Calculated properties

crystal, space group, theory, result
NaMnBr₄, C2/c, HSE06 hybrid DFT, calculated min. direct gap 1.55 eV
Mn₃CrP₆Te₂O₂₄, P1, HSE06 hybrid DFT, calculated min. direct gap 3.13 eV; calculated electronic band gap Eg with SOC included 2.62 eV
CdSiAsP, I2₁2₁2₁, GW (G0W0 from r2SCAN), calculated min. direct gap 1.97 eV; quasiparticle residue at the top of the valence band 0.77; quasiparticle residue at the bottom of the conduction band 0.79; calculated electronic band gap Eg with SOC included 1.95 eV; calculated lowest direct energy gap with spin–orbit effects 1.95 eV
C8H24Cl6N2Re, Fm-3m, HSE06 hybrid DFT, calculated min. direct gap 4.36 eV
CaCd₂ZnO₄, P2/m, HSE06 hybrid DFT, calculated min. direct gap 2.21 eV; calculated electronic band gap Eg with SOC included 2.07 eV
KPaUO₆, Imma, HSE06 hybrid DFT, calculated min. direct gap 3.88 eV; calculated electronic band gap Eg with SOC included 3.41 eV; calculated lowest direct energy gap with spin–orbit effects 3.50 eV
Cs₄SrSn₃Se₉, R3, HSE06 hybrid DFT, calculated min. direct gap 2.63 eV; calculated electronic band gap Eg with SOC included 2.58 eV; calculated lowest direct energy gap with spin–orbit effects 2.58 eV
LiGeBr₃, R3c, HSE06 hybrid DFT, calculated min. direct gap 3.55 eV; calculated electronic band gap Eg with SOC included 3.45 eV
Fr2NpO3, Cmc21, HSE06 hybrid DFT, calculated min. direct gap 2.50 eV
C₁₄H₁₇NO₂, P2₁, HSE06 hybrid DFT, calculated min. direct gap 5.59 eV; calculated electronic band gap Eg with SOC included 5.55 eV
SnCl₂F₂, P1̄, HSE06 hybrid DFT, calculated min. direct gap 4.03 eV; calculated electronic band gap Eg with SOC included 4.01 eV; calculated lowest direct energy gap with spin–orbit effects 4.03 eV
Mg₃Al₂N₄, C2/c, GW (G0W0 from r2SCAN), calculated min. direct gap 4.78 eV; quasiparticle residue at the top of the valence band 0.79; quasiparticle residue at the bottom of the conduction band 0.82